Computed values

| Compound | Space group | System | Functional | Remark | CBM depth below vacuum [eV] |
|---|---|---|---|---|---|
| Na3SbCo2O6 | C2/m | (010) face, film thickness 4.5 Å | DFT-HSE06 | doubtful: the result may owe much to the strain of another method's geometry | 2.02 |
| Cu2HgSiS3Se | Cm | (010) surface, 7.8 Å film | DFT-HSE06 | - | 4.28 |
| Hf3S5Te | P31m | sheet, 2 layers | mBEEF | doubtful | 5.13 |
| TlPrTe2 | R-3m | (11-20) face, film thickness 4.5 Å | r2SCAN+SOC | - | 4.35 |
| ScRbO2 | I-42d | (110) face, film thickness 8.4 Å | DFT-r2SCAN | - | 1.23 |
| SnCdPbTe3 | Imm2 | (010) face, film thickness 9.4 Å | DFT-r2SCAN | - | 4.11 |
| AgBaSF | P4/nmm | (100) face, film thickness 8.4 Å | HISS | - | 2.00 |
| InSb3STe5 | Cm | 2D form, thickness 1 layer | HISS | doubtful | 4.56 |